HfZrTi$_2$Si$_2$Ge$_2$ (No. 6), 1 + 1 superlattice; r2SCAN+rVV10; density of states within about 0.4 eV of the Fermi level 0.343 states/eV per atom